First-principles data

Formula, Symmetry, Theory, Rigidity modulus [GPa], Young's modulus [GPa]
B11 TiAu, P4/nmm, r2SCAN, 69, 180
Ruddlesden–Popper Sr₃V₂O₇, -, r2SCAN+U, 77, 197
triclinic KNa₇Al₈Si₈O₃₂, "P1, triclinic", r2SCAN, 41, 95
CaNbO3, Pnma, r2SCAN, 82, 214
monoclinic Nb₂Cr₂C₃, "C2/m, monoclinic", r2SCAN, 152, 373
orthorhombic CaAu₂Cd₅, "Immm, orthorhombic", r2SCAN, 18, 50
tetragonal Ti₅ZnSb₂, "I4/mcm, tetragonal", r2SCAN+rVV10, 74, 186
monoclinic HfNb₅C₆, "C2/m, monoclinic", r2SCAN, 211, 513
hexagonal K₆MgTe₄, "P6₃mc, hexagonal", r2SCAN+rVV10, 8, 20
ScSbTe3, Pnma, r2SCAN+D4, 14, 36
orthorhombic TaMnAl, "Cmcm, orthorhombic", r2SCAN, 113, 270
monoclinic HgCd₂Te₃, "Cc, monoclinic", r2SCAN, 14, 38
Fe2O(SO4)2, C2/m, r2SCAN+U, 26, 66
cubic CoNiGa₂, "Fm-3m, cubic", r2SCAN, 77, 202
Al2SbAs, I-42d, r2SCAN+rVV10, 38, 95
orthorhombic LaAsTe₃, "Pna2₁, orthorhombic", r2SCAN, 14, 37